Calculated properties

Compound, Space group, Case, Theory, Remark, Surface energy [J/m²]
Tl2BeGeTe4, "I-42m, no. 121", "(001) surface, thickness t = 6.5 Å", r2SCAN+SOC, doubtful: it includes the strain energy of another functional's geometry, 0.5
CrB-type NbB, -, "(100) surface, thickness t = 6.6 Å", GGA-PBEsol, -, 4.2
Zn2ZrSb, "I-4m2, no. 119", "(100) surface, thickness t = 4.0 Å", GGA-PBEsol, -, 1.3
Cu5IrZr6, "Cmmm, no. 65", "(010) surface, thickness t = 6.8 Å", GGA-PBEsol, "doubtful: the cells may differ in a second way, such as a distortion that only some of them made, so their differences needn't come from the stated change", 1.9
Al3CuZr3Si2, "P-62m, no. 189", "(10-10) surface, thickness t = 17.4 Å", PET-MAD-S 1.6 (machine-learned potential), -, 1.8
NiMg2Si, "P63/mmc, no. 194", "(11-20) surface, thickness t = 6.1 Å", r²SCAN, -, 1.2
CuAl2-type Cr2B, -, "(101) surface, thickness t = 9.8 Å", MACE-MPA-0 (machine-learned potential), -, 3.2
monoclinic ScSr2SbO6, -, "(010) surface, thickness t = 8.5 Å", WC, doubtful: it includes the strain energy of another functional's geometry, 1.4
Al3TiZr2, "P63/mmc, no. 194", "(10-10) surface, thickness t = 4.7 Å", r²SCAN, -, 1.7
Ag2AsS3, "Imm2, no. 44", "(010) surface, thickness t = 22.8 Å", LDA, doubtful: it includes the strain energy of another functional's geometry, 0.3
Bi2Mg2Ba, "I4/mmm, no. 139", "(101) surface, thickness t = 4.4 Å", r²SCAN, -, 0.5
Ni3CoFe2, "P-3m1, no. 164", "(10-10) surface, thickness t = 4.3 Å", MACE-MPA-0 (machine-learned potential), -, 2.2
CdZn4S2Te3, Cm, "(010) surface, 4.2 Å film", optPBE-vdW, doubtful: it includes the strain energy of another functional's geometry, 0.3
Ni5Fe4Mn, "P4/m, no. 83", "(110) surface, thickness t = 15.6 Å", MEAM (force field), -, 2.2
CsRbTlSb, Imm2, "(010) surface, 6.2 Å film", TM, doubtful: it includes the strain energy of another functional's geometry, 0.2
Hf3N, "P6322, no. 182", "(11-20) surface, thickness t = 11.0 Å", GGA-PBEsol, -, 2.8